Simulation summary

GeSn₂SSe₂ (P3m1)
functional: r2SCAN+rVV10
compression modulus: 38 GPa

Sc₂TiAlO₆ (P4/mmm)
functional: SevenNet-l3i5 (machine-learned potential)
compression modulus: 193 GPa